Calculated properties

## TiCl4 on amorphous HfO2 with 6.7 OH/nm², associative (non-dissociative) adsorption at 0.84 nm⁻²
RPA+rSE@PBEsol//r²SCAN+rVV10 results
remark: not checked against measurements; one small patch, and a learned potential made the glass; a bond of the surface opens
adsorption energy (negative if bound): -2.21 eV

## SiF3I on Si-terminated NbSi2(10-12)
rev-vdW-DF2 results
remark: this method missed its lab check
adsorption energy (negative if bound): -0.35 eV
formation energy (against HF(g), SiH4(g), HI(g) and H2(g)): -4.77 eV

## Cu(iPr-amd) adsorbed on Al-terminated θ-CuAl2(001) precovered with 15.9 Al per nm², 1.83 nm² cell, iPr-amd: N,N'-diisopropylacetamidinate
optB88-vdW//rev-vdW-DF2 results
remark: the same calculation in rev-vdW-DF2 missed its lab check on clean surfaces
adsorption energy (negative if bound): -4.70 eV
change in adsorption energy from the clean surface (positive if weaker): -0.27 eV

## F2 on fluorinated α-Al2O3(0001), bridging F density 15.3 × 10¹⁴ cm⁻², associative (non-dissociative) adsorption at 0.73 nm⁻²
rev-vdW-DF2//r²SCAN+rVV10 results
remark: not checked against measurements
adsorption energy (negative if bound): -0.07 eV